Q: What does DFT (LDA) give for orthorhombic rubidium silver iodide (Rb3AgI2) (space group Immm, orthorhombic)?
A: The bulk modulus is 13 GPa.

Q: What does SevenNet-l3i5 (machine-learned potential) give for orthorhombic V-Ru-Pt-Au compound V2Ru2Pt3Au (space group Fmmm, orthorhombic)?
A: The bulk modulus is 246 GPa.

Q: What does DFT (PBEsol) give for tetragonal Rh-Cu-In compound Rh3CuIn4 (space group P4/mmm, tetragonal)?
A: The bulk modulus is 152 GPa.

Task: estimate the DFT (PBEsol) result for orthorhombic lanthanum zinc germanide (La2Zn3Ge) (space group Pmm2, orthorhombic).
Answer: bulk modulus 68 GPa

Q: What does SG4 give for cubic Nb-Pt compound NbPt2 (space group Fd-3m, cubic)?
A: The bulk modulus is 272 GPa.

Q: What does PET-OMat-S (machine-learned potential) give for orthorhombic La-Rh-Ni compound La2RhNi2 (space group Immm, orthorhombic)?
A: The bulk modulus is 88 GPa.

Q: What does DFT (r2SCAN) give for TiPtCuAl (space group F-43m)?
A: The bulk modulus is 180 GPa.

Task: estimate the SevenNet-l3i5 (machine-learned potential) result for tetragonal Zr-Cu-Sn compound Zr2CuSn (space group P4/mmm, tetragonal).
Answer: bulk modulus 105 GPa